baddeleyite (ZrO2), gallium-hafnium pair (GaZr–HfZr), charge 0, spin 1/2, about C1 symmetry, nucleus: Zr with 7 O at 2.05 to 2.29 Å, 2.29 Å from the atom with the most spin by PBEsol on HSE06 geometries (remark: a lower, rearranged state exists; the isotropic part lacks core polarization) -> axial ⁹¹Zr hyperfine coupling b (A∥ = a + 2b) 0.41 MHz